First-principles data

MoTeO$_{6}$ (space group R$\bar{3}$, no. 148), $\mathrm{V_{O}}$[0]
functional: r²SCAN
ΔM$_{tot}$ per vacancy: 0.00 μ_B

K$_{19}$BaO(CN$_{2}$)$_{8}$F$_{3}$ (space group Cm, no. 8)
functional: r2SCAN+rVV10
calculated electronic band gap: 3.68 eV

Ir$_{5}$Pd$_{2}$ (space group R$\bar{3}$m, no. 166)
functional: r²SCAN
mass per unit volume: 19.39 g cm⁻³
energy relative to the most stable decomposition products: 26 meV atom⁻¹
atomization energy per atom: 6.23 eV per atom
DOS at E$_{F}$: 1.11 per eV per atom

full-Heusler MgPd$_{2}$Sb(110)
functional: r²SCAN
WF: 4.29 eV

CuHgBeAlTe$_{4}$ (space group I$\bar{4}$, no. 82), $\mathrm{H_{i}}$
functional: r2SCAN, against HSE06's band edges
depth of the donor charge transition level from the CBM: 0.92 eV
acceptor transition level relative to the valence band maximum: 0.81 eV
min(E$_{T}$ − E$_{V}$, E$_{C}$ − E$_{T}$) for the deepest defect level: 0.81 eV
ΔE$_{form}$(H_i, q = +1) at the VBM: 1.04 eV

LuIr4B4 (space group P2/c)
functional: r²SCAN
magnetic moment: 0.00 Bohr magnetons per atom

La$_{4}$GaTe$_{3}$ (space group Cmmm, no. 65)
functional: r2SCAN+rVV10
atomic volume: 33.4 Å3/atom

Cs$_{2}$MgTe$_{2}$ (space group P4$_{2}$/mnm, no. 136)
functional: r2SCAN+rVV10
atomic volume: 54.9 Å3/atom